Computed values

crystal  symmetry  system  expt.  theory  result
Hg3ZnS4  P-43m  -  -  r2SCAN+rVV10  density 6.92 g/cm³; energy above competing phases 42 meV/atom; cohesive energy 2.41 eV/atom
AgCdAlTe3  Cm, monoclinic  -  -  r²SCAN  density 5.41 g/cm³; energy above competing phases 19 meV/atom; cohesive energy 2.85 eV/atom
Fe2MoAl  Fm-3m, cubic  no spin  -  r²SCAN  density 8.01 g/cm³; cohesive energy 4.57 eV/atom; states at Fermi level 1.651 per eV per atom
Y2Co5B4  Fmmm, orthorhombic  -  -  r²SCAN  density 6.96 g/cm³; energy above competing phases 24 meV/atom; cohesive energy 5.60 eV/atom; states at Fermi level 0.29 per eV per atom
Y2Rh3Sn5  Cmc21, orthorhombic  -  -  r²SCAN  density 8.53 g/cm³; energy above competing phases -18 meV/atom; cohesive energy 4.84 eV/atom; states at Fermi level 0.40 per eV per atom
Sc3GeS2  C2/m, monoclinic  -  -  r²SCAN  density 3.97 g/cm³; energy above competing phases 7 meV/atom; states at Fermi level 0.29 per eV per atom
AgSbCl4  P2/c, monoclinic  -  -  r2SCAN+rVV10  density 3.82 g/cm³; energy above competing phases 47 meV/atom; cohesive energy 2.76 eV/atom
CdGaSbS  R3m, rhombohedral  -  -  r²SCAN  density 5.13 g/cm³; energy above competing phases 14 meV/atom; cohesive energy 2.85 eV/atom
Cu3Ag2  P4/nmm, tetragonal  -  -  r²SCAN  density 9.78 g/cm³; energy above competing phases 47 meV/atom; cohesive energy 3.44 eV/atom; states at Fermi level 0.29 per eV per atom
Hf2TiN  Immm, orthorhombic  -  -  r²SCAN  density 10.72 g/cm³; energy above competing phases 60 meV/atom; cohesive energy 6.57 eV/atom; states at Fermi level 0.45 per eV per atom
Sc6GeSe5  C2/m, monoclinic  -  -  r²SCAN  density 4.96 g/cm³; energy above competing phases 0 meV/atom; cohesive energy 5.11 eV/atom; states at Fermi level 0.51 per eV per atom
Pr2ZnSb4  P-4m2  -  -  r²SCAN  density 7.02 g/cm³; energy above competing phases -3 meV/atom; states at Fermi level 0.37 per eV per atom
zinc telluride  -  -  density 5.641 g/cm³ (sphalerite type, 298 K, X-ray diffraction)  SCAN  density 5.68 g/cm³
Sr3SbBO3  P63/mmc, hexagonal  -  -  r2SCAN+rVV10  density 4.41 g/cm³; energy above competing phases -52 meV/atom; cohesive energy 5.55 eV/atom
Cs3Nd(PO4)2  P-3m1  -  -  r²SCAN  density 4.70 g/cm³; energy above competing phases -15 meV/atom
Ni4Cu3Si  I4/mmm, tetragonal  -  -  r²SCAN  density 8.72 g/cm³; energy above competing phases 53 meV/atom; cohesive energy 4.54 eV/atom; states at Fermi level 0.39 per eV per atom
Sr3Ta2O8  C2/c, monoclinic  -  -  r²SCAN  density 6.29 g/cm³; energy above competing phases 68 meV/atom; cohesive energy 6.63 eV/atom
Ag2SnSeS2  Cmc21  -  -  r²SCAN  density 5.16 g/cm³; energy above competing phases 13 meV/atom; cohesive energy 3.20 eV/atom
PdAg2  P4/mmm, tetragonal  -  -  r2SCAN+rVV10  density 11.08 g/cm³; cohesive energy 3.65 eV/atom; states at Fermi level 0.327 per eV per atom
calcium scandate  Fd-3m, cubic  -  CaSc2O4 (Pnma): density 3.89 g/cm³  r2SCAN+U  density 3.46 g/cm³; energy above competing phases 25 meV/atom
As2TeSe2  C2/m  -  -  rev-vdW-DF2  density 5.63 g/cm³; energy above competing phases 1 meV/atom
CaCu4As2  R-3m, rhombohedral  -  -  r2SCAN+rVV10  density 6.74 g/cm³; energy above competing phases 17 meV/atom; cohesive energy 3.96 eV/atom; states at Fermi level 0.19 per eV per atom
In4SbTe3  Pm-3m, cubic  -  -  r2SCAN+rVV10  density 6.90 g/cm³; energy above competing phases 46 meV/atom; cohesive energy 2.94 eV/atom; states at Fermi level 0.31 per eV per atom
Ba3Te2O9  P63/mmc, hexagonal  -  -  r2SCAN+rVV10  density 6.39 g/cm³; energy above competing phases -29 meV/atom; cohesive energy 4.90 eV/atom